Calculated properties

Lead at the tin position (Pb(Sn)) in CdNa₂SnTe₄ [I-4, tetragonal] (on 1 of 4 sublattice sites) was studied in r²SCAN, where its a-axis length equals 7.255 Å, its c equals 11.73 Å, its doped-site bond distance d_avg, averaged over the 4 nearest neighbours equals 2.860 Å and its ΔV/V (per-atom volumes) equals 0.678 %.
The neutral arsenic vacancy (V(As)) (site 1 of 5) in As₅B₂Ga₂In [Cm, monoclinic] (30-atom supercell, referenced to the pure elements) was studied in PET-OMat-S (machine-learned potential), where its formation enthalpy equals 0.14 eV.